Compound  Space group  System  Theory  Remark  Result
monoclinic indium gallium zinc oxide  P2/m  In-site vacancy, Ga and Zn ordered in rows, charge -2, spin 1/2, on the In site with 6 O at a mean 2.19 Å, about Cs symmetry, nucleus: In with 6 O at 2.13 to 2.23 Å, 5.07 Å from the atom with the most spin, mean of 2 alike  r²SCAN on HSE06 geometries  -  net spin within the atom's Voronoi cell 0.000 electrons
hydrogen-passivated Si(110) surface with one H per outermost Si atom  -  C atom (in C2H5; bonded to 3 H and C) of reacted C2H4 (turned into C2H5 (with H from the slab, on Si)), adsorbed at a surface density of 0.80 × 10¹⁴ per cm²  HSE06 ΔSCF on r²SCAN+rVV10 geometries  not checked against measurements; other products may be lower  C 1s core-electron binding energy shift (ΔCEBE) relative to C bound to 2 H and C in an isolated C$_2$H$_4$ molecule -1.42 eV
CCHCHC adsorbed on Ir(111) precovered with 3.9 O per nm²  -  1.03 nm² cell  rev-vdW-DF2  -  Bader net charge Q$_{ads}$ -0.64 e; adsorbate-induced work function change -0.63 eV; highest harmonic vibrational frequency of the adsorbate 3081 cm⁻¹
clean Cu(111) surface  -  methoxo(methyl)bis(methylcyclopentadienyl)hafnium adsorbed on a full inhibitor layer of acetylacetone (enol) (bound by Hacac → C5H7O2* + ½ H2; 2.7 per nm²), simulation cell cross-section 1.48 nm²  r²SCAN+rVV10  not checked against measurements; the inhibitors move aside, over an unknown barrier  non-dissociative adsorption energy (negative if bound) -0.68 eV
SiMe3(NHSiMe3) adsorbed on α-cristobalite SiO2(101) with 2.4 OSiMe3 and 2.4 OH per nm²  -  adsorbed without dissociation, 0.61/nm²  HSE06-D3//r²SCAN+rVV10  not checked against measurements; one of several forms of this termination  adsorption energy (negative if bound) -0.60 eV
reaction Ru(PhEt)(chd)(g) + 22 O3(g) → Ru(s) + C6H6(g) + 8 CO2(g) + 22 O2(g) + 6 H2O(g)  -  PhEt: ethylbenzene, chd: 1,3-cyclohexadiene  rev-vdW-DF2  this method missed its lab check, putting depositions too far uphill  reaction energy without zero-point or thermal corrections -74.85 eV; reaction free energy ΔG(T = 200 °C, p$_i$ = 1 bar for each gas) -84.32 eV; reaction free energy ΔG(T = 300 °C, p$_i$ = 1 bar for each gas) -86.36 eV; reaction free energy ΔG(T = 400 °C, p$_i$ = 1 bar for each gas) -88.35 eV
bare W(110)  -  reaction Ru(tmm)(CO)3 → Ru(tmm)(CO)3* (between the inhibitors; Ru(tmm)(CO)3 = tricarbonyl(trimethylenemethane)ruthenium) at a full inhibitor layer of ethanol (bound by EtOH → C2H5O* + ½ H2; 6.7 per nm²), less one molecule per cell,, 1.48 nm² cell, gas at 10 Pa  transition-state theory on rev-vdW-DF2//r²SCAN+rVV10  not checked against measurements; a structure isn't fully relaxed; from a constrained structure, not a true saddle; the inhibitors move aside, over an unknown barrier; the reference layer relaxed to a lower form; the top may be a constrained point on the way into the layer; with estimated vibrations  lg(k/s⁻¹) for the reaction starting from the adsorbed state, 250 °C -2.1
baddeleyite-type hafnium dioxide  -  native O interstitial, q = +2  r2SCAN  such values missed their lab check, which had only other elements; the frozen core may make Hf's shifts 10 to 20% too large  Hf 4f initial-state CLS (binding-energy scale, perfect-crystal reference) of one atom at a distance of 2.3 Å from the defect centre 0.77 eV; Hf 4f initial-state CLS (binding-energy scale, perfect-crystal reference) of one atom at a distance of 2.6 Å from the defect centre 0.45 eV; initial-state Hf 4f BE shift vs. the perfect crystal (avg. of 2 atoms, 3.0 Å from defect center) 0.62 eV; Hf 4f initial-state CLS (binding-energy scale, perfect-crystal reference) of one atom at a distance of 3.1 Å from the defect centre 0.43 eV
W on Ga's site with added H near the interface of amorphous SiO2 on amorphous InGaZnO4 (model 2)  -  6.8 Å into the amorphous InGaZnO4 from interface 1  r2SCAN  one site in one model; this method missed its lab check  O–H interatomic distance, q = +4 1.003 Å; ω$_e$ of the O-H stretch, charge state +4 2931 cm⁻¹; O-H stretching-mode wavenumber including anharmonicity, charge state +4 2427 cm⁻¹; harmonic O-D stretch wavenumber at charge state +4 2134 cm⁻¹; anharmonic O-D stretching frequency, charge state +4 1881 cm⁻¹
polar orthorhombic (space group No. 29) ZrO$_2$ co-substituted with Y (6.25% of cation sites) and Si (3.12% of cation sites) plus compensating O-site vacancies (1.56% of O sites)  -  unstressed, one Zr$_{29}$Y$_2$SiO$_{63}$ SQS, uniform polarization inversion, SA-type oxygen displacement across the cation planes, Pbcm structure on the path  r²SCAN+rVV10  not checked against measurements  polarisation switching barrier 124.5 meV per formula unit; energy of the polarization-reversed state with respect to the starting state, for a fixed dopant arrangement 9.6 meV per formula unit; spontaneous polarization P$_s$ (half the switched charge along c) 71.5 μC/cm2
SiF$_4$ on Si-terminated C54-TiSi$_2$(111)  -  -  rev-vdW-DF2  -  ZPE change on adsorption 0.02 eV; Bader net charge Q$_{ads}$ -0.05 e; ΔΦ$_{ads}$ at an area of 1.36 nm² per adsorbate -0.01 eV; highest harmonic vibrational frequency of the adsorbate 982 cm⁻¹
amorphous Ga-Zn mixed oxide with a molar Ga-to-Zn ratio of 1:2  -  O atom (bonded to 2 Ga and 1 Zn; 3.49 Å from the defect) at an O vacancy (charge +2; the missing O was bonded to 1 Ga and 2 Zn; nearest metals Zn at 2.1 Å, Ga at 2.5 Å, Zn at 2.5 Å, Ga at 2.6 Å and Ga at 3.7 Å)  LAK on r²SCAN geometries  such values missed their lab check; a learned potential made the glass  ¹⁷O quadrupolar coupling constant C_Q 4.24 MHz
SiH$_4$* → SiH$_3$* + H* on Mo(110) precovered with 7.1 F/nm²  -  cell cross-section 1.12 nm^2  RPBE//rev-vdW-DF2  the layer rearranges into a higher form than its reference, and a lower one may exist; an adsorbed state may be short-lived; it may split as it lands  forward activation barrier from the adsorbed reactant 0.03 eV
hydrolysis of the Si-Si bond in Si(SiH$_3$)$_2$(OH)-SiH$_3$ (a cluster model of silicon) in aqueous solution  -  neat H₂O, 2 added explicit H₂O, associative route other than the lowest-lying one located  PBE0-D3(BJ)/SMD//B3LYP-D4  this method missed its lab check  Gibbs free energy barrier at 25 °C (largest rise from the reactants or any preceding minimum) 118.2 kJ mol⁻¹
Cu on Ru's site in amorphous Ru50Ti50  -  mean over sites  PBEsol on r²SCAN geometries  not checked against measurements; a learned potential made the glass; sites were chosen for an easy hop of the host's atom  energy gained on bringing a Ru vacancy from far away to a neighbouring site -0.16 eV; vacancy exchange barrier with a neighboring Ru vacancy 0.44 eV
2×1-reconstructed clean Si(001)  -  reaction H2O(g) → OH* + H* (dissociative adsorption; OH goes to the Si atom and H to the Ge atom) at neighbouring atoms of two dimers in one row (bare Si and bare Ge), periodic surface cell, 2.36 nm²  HSE06-D3(BJ)//r²SCAN+rVV10  r2SCAN+rVV10 missed its lab check on barriers; the adsorbed state is at another site; the path was followed in a higher electronic state  barrier height referenced to the adsorbed state 0.63 eV